[r2SCAN+rVV10] LuCd2 (space group #191): calculated VBM–CBM gap = 0.00 eV
[r2SCAN meta-GGA] Mo3C2 (space group #31): magnetization M = 0.00 Bohr magnetons per atom
[r2SCAN meta-GGA] YPt2Al (space group #225): enthalpy of formation = -1.04 eV/atom
[PBEsol, harmonic] ThPt2B2C (space group #139): lowest non-acoustic phonon frequency at Γ using the PBEsol functional (negative values denote imaginary modes) = 80 1/cm, ω_max(Γ) (PBEsol, no NAC) = 1306 1/cm, minimum phonon wavenumber over wave vectors that double the unit cell (DFT-PBEsol, negative when imaginary) = 28 1/cm, PBEsol minimum phonon frequency ω_min (negative if imaginary, otherwise set to 0) = 0 1/cm, PBEsol highest phonon frequency ω_max = 1323 1/cm, average phonon wavenumber in GGA-PBEsol = 327 1/cm
[r2SCAN meta-GGA] ZnNi(CN)4 (space group #132): V/N = 17.8 Å3/atom
[HSE06 with spin-orbit coupling] Al(SeH)Se (space group #28): overall proportion of VBM spin polarization along one axis from HSE06 = 100 %, ΔE_valley (VBM, HSE06) = 0.000 meV
[r2SCAN meta-GGA] ZnAl3 (space group #221): magnetization M = 0.00 Bohr magnetons per atom
[r2SCAN meta-GGA] CaOsB (space group #129): V/N = 21.7 Å3/atom
[r2SCAN+rVV10] CuTe2Br (space group #14): conduction-band effective mass = 0.77 m_0
[r2SCAN with independent particles and G0W0's gap, at long wavelengths] BaSnH (space group #11), gap: G0W0, wavelength: 1064, thickness: 500: independent-particle refractive index in the long-wavelength limit = 3.48, static birefringence Δn (IPA) = 0.734
[r2SCAN+rVV10] Pd3P2Se6S2 (space group #164): mass density = 4.69 g/cm³, E_hull (compound itself excluded from the hull) = 13 meV atom⁻¹, cohesive energy = 3.59 eV/atom
[r2SCANh] AgMoO2(AsO4) (space group #19): enthalpy of formation = -1.43 eV/atom